Calculated properties

compound & space group & system & method & remark & ideal strength under uniaxial strain (first maximum of the true stress) [GPa] & nominal tensile strain at the stress maximum [%] & ideal strength normalized by the longitudinal modulus \\
\hline
CdTe & F-43m & in uniaxial strain normal to (111), lateral lattice held & r2SCAN & not checked against measurements & 6.08 & 13.5 & 0.090 \\